Calculated properties

## gaseous HfCp2F2, name: bis(cyclopentadienyl)difluorohafnium
binary-encounter-Bethe (BEB) theory on G0W0 levels//ωB97X-D3(BJ) results
remark: not checked against measurements
maximum of the total ionization cross section σ_ion(E) for electron collisions: 29.4 Å²
incident electron energy at maximum ionization cross section: 79 eV

## gaseous GaOCl, name: chlorooxogallium
binary-encounter-Bethe (BEB) theory on G0W0 levels//ωB97X-D3(BJ) results
remark: this method missed its lab check
maximum of the total ionization cross section σ_ion(E) for electron collisions: 7.88 Å²

## gaseous SiF2(NH2), name: amidodifluorosilicon
binary-encounter-Bethe (BEB) theory on Hartree-Fock orbitals with an ωB97M-V threshold results
remark: this method missed its lab check
maximum of the total ionization cross section σ_ion(E) for electron collisions: 6.65 Å²

## gaseous B(CH2Ph)Cl2, name: (benzyl)dichloroborane
binary-encounter-Bethe (BEB) theory on Hartree-Fock orbitals with an ωB97M-V threshold results
remark: this method missed its lab check
maximum of the total ionization cross section σ_ion(E) for electron collisions: 22.2 Å²

## gaseous PbBr2, name: lead dibromide
binary-encounter-Bethe (BEB) theory on Hartree-Fock orbitals with an ωB97M-V threshold results
remark: this method missed its lab check; too low, as an outer core shell is left out
maximum of the total ionization cross section σ_ion(E) for electron collisions: 12.5 Å²

## gaseous TiF4(NCMe), name: (acetonitrile)tetrafluorotitanium
binary-encounter-Bethe (BEB) theory on G0W0 levels//ωB97X-D3(BJ) results
remark: not checked against measurements
maximum of the total ionization cross section σ_ion(E) for electron collisions: 14.0 Å²
incident electron energy at maximum ionization cross section: 102 eV

## gaseous [AlH3]2, name: aluminium trihydride dimer
binary-encounter-Bethe (BEB) theory on G0W0 levels//ωB97X-D3(BJ) results
remark: this method missed its lab check
maximum of the total ionization cross section σ_ion(E) for electron collisions: 8.80 Å²

## gaseous Ge(OMe)3, name: trimethoxogermanium
binary-encounter-Bethe (BEB) theory on G0W0 levels//ωB97X-D3(BJ) results
remark: this method missed its lab check
maximum of the total ionization cross section σ_ion(E) for electron collisions: 17.8 Å²

## gaseous BMeBr, name: bromo(methyl)boron
binary-encounter-Bethe (BEB) theory on Hartree-Fock orbitals with an ωB97M-V threshold results
remark: this method missed its lab check
maximum of the total ionization cross section σ_ion(E) for electron collisions: 8.92 Å²

## gaseous GeCl2Br, name: bromodichlorogermyl radical
binary-encounter-Bethe (BEB) theory on Hartree-Fock orbitals with an ωB97M-V threshold results
remark: this method missed its lab check
maximum of the total ionization cross section σ_ion(E) for electron collisions: 12.8 Å²

## gaseous CrOCl2, name: dichlorooxochromium
binary-encounter-Bethe (BEB) theory on G0W0 levels//ωB97X-D3(BJ) results
remark: not checked against measurements
maximum of the total ionization cross section σ_ion(E) for electron collisions: 11.2 Å²
incident electron energy at maximum ionization cross section: 80 eV

## gaseous AlH2(SMe), name: dihydrido(methanethiolato)aluminium
binary-encounter-Bethe (BEB) theory on Hartree-Fock orbitals with an ωB97M-V threshold results
remark: this method missed its lab check
maximum of the total ionization cross section σ_ion(E) for electron collisions: 10.5 Å²

## gaseous SeBr3, name: selenium tribromide
binary-encounter-Bethe (BEB) theory on G0W0 levels//ωB97X-D3(BJ) results
remark: this method missed its lab check
maximum of the total ionization cross section σ_ion(E) for electron collisions: 17.6 Å²

## gaseous SiMe3(NiPr2), name: (diisopropylamino)trimethylsilane
binary-encounter-Bethe (BEB) theory on G0W0 levels//ωB97X-D3(BJ) results
remark: this method missed its lab check
maximum of the total ionization cross section σ_ion(E) for electron collisions: 33.6 Å²

## gaseous LaCp, name: (cyclopentadienyl)lanthanum
binary-encounter-Bethe (BEB) theory on G0W0 levels//ωB97X-D3(BJ) results
remark: not checked against measurements; a ground state's spin is unsure; spin-contaminated
maximum of the total ionization cross section σ_ion(E) for electron collisions: 21.1 Å²
incident electron energy at maximum ionization cross section: 56 eV

## gaseous GeMe2, name: dimethylgermanium
binary-encounter-Bethe (BEB) theory on Hartree-Fock orbitals with an ωB97M-V threshold results
remark: this method missed its lab check; a structure keeps a stray imaginary mode
maximum of the total ionization cross section σ_ion(E) for electron collisions: 10.0 Å²